First-principles data

Q: What does r2SCAN+rVV10 give for Hf-substituted wurtzite AlN (cation-site fraction 6.25%) with compensating cation vacancies (cation-site fraction 2.08%) ((0001)-oriented film at +3% biaxial strain, single Al<sub>44</sub>Hf<sub>3</sub>N<sub>48</sub> special quasirandom structure)?
A: The effective coordination number of Al is 4.0, the mean bond length of Al is 1.918 Å, the effective coordination number of Hf is 4.2, the mean bond length of Hf is 2.071 Å, the effective coordination number of N is 3.9 and the mean bond length of N is 1.925 Å.